With PBEsol, we obtain for ordered Ta$_{0.5}$Nb$_{0.5}$P in Pmm2 a crystal density of 8.976 g cm⁻³, a mean nearest-neighbour distance of 2.520 Å, an a-axis lattice constant of 3.286 Å, a lattice constant b of 3.319 Å, a c of 5.697 Å and a mean bond length between the P site and its 6 nearest neighbours of 2.521 Å.
Calculations on ordered Hg$_{0.25}$Zn$_{0.75}$S$_{0.75}$Se$_{0.25}$ in P3m1 with PBEsol yield a bulk modulus of 68 GPa.
In the lab, SiO2 (P42/mnm) shows a formation enthalpy of -874.4 kJ/mol (stishovite, 298 K). Calculations on stishovite (SiO$_{2}$) in P4$_{2}$/mnm with PBEsol (remark: doubtful: it includes the strain energy of another functional's geometry) yield a formation energy from the elements of -2.72 eV atom⁻¹.
With SevenNet-0 (machine-learned potential), we obtain for ordered Sn$_{0.1}$Ge$_{0.9}$ in R3m a θ$_{D}$ from the mean sound velocity of 161.5 K.
With PBE, we obtain for ScV in R-3m (remark: doubtful) a calculated band gap of 0.00 eV.
With PBE, we obtain for ZrSi$_{3}$O$_{8}$ in P3 a calculated band gap of 5.07 eV.
Calculations on LiGe2N3 in Cmc21 with PBEsol (remark: without LO-TO splitting) yield a top zone-centre optical mode of 855 1/cm.
Calculations on a 2D form of WReS$_{3}$Se (uniaxial ΔL/L$_{0}$ = -3% along the in-plane direction orthogonal to a shortest lattice vector) with rev-vdW-DF2 yield a mean density of states in a window of roughly ±0.2 eV centred on E$_{F}$ of 0.607 states/eV per atom.